Simulation summary

We ran HSE12 on Cr8Ru (I4/mmm) and found that its theoretical electronic band gap is 0.00 eV.